Simulation summary

KBiP2S6 (P21) by PBE -> crystal density 3.19 g/cm3, formation energy with respect to competing phases -23 meV/atom, crystal binding energy relative to isolated atoms 3.40 eV atom⁻¹
Rb3ScBr4Cl2 (C2/c) by PBE -> crystal density 2.75 g/cm3, formation energy with respect to competing phases 1 meV/atom, crystal binding energy relative to isolated atoms 3.38 eV atom⁻¹
TmAu3 (I4/mmm) by PBE -> bulk modulus B 110 GPa
CaCu2GeSe4 (I-42m) by PBE -> ΔEf -0.6 eV atom⁻¹
Li4MnGaAs3 (Pmmn), element: Mn by PBEsol+U+V (U and V by linear response) -> maximum atomic moment m_max within PBEsol+U+V 4.29 μ_B
Bi6Cd3Te2Cl8 (C2/m) by HSE06 -> calculated band gap 1.3 eV
FeCrRh2O6 (R3) by r²SCAN+U -> volume per atom 10 Å³/atom
cubic perovskite AgNiF3 by HSE06 -> ΔEf -1.9 eV atom⁻¹
Zr6Fe6Co16Al (Fm-3m) by r²SCAN -> net magnetic moment μ 1.2 Bohr magnetons per atom
UAl2C2 (P-3m1) by r²SCAN -> calculated band gap 0.0 eV
Tl2Mn3Cl8 (R-3m) by r²SCAN+U+rVV10 -> crystal density 3.99 g/cm3, formation energy with respect to competing phases 43 meV/atom
FeBe3 (R-3m), double counting: fixed, kelvin: 600 by PBEsol+DMFT at 600 K with a fixed double counting -> DMFT magnetic-ion character of the band-edge states (lesser of the two edge values, 0 if there is no gap or a broad band defines it) 0.0 %